DFT results

DFT-r2SCAN run on RuCu2Al in F-43m, on the lattice of NiCu2Al finished: e-ph coupling constant = 0.146, conduction-electron mean free path at room temperature = 19.81 nm
DFT-PBEsol run on rock-salt NaBr in Fm-3m finished: hole eff. mass (directional harmonic avg.) = 0.958 m_e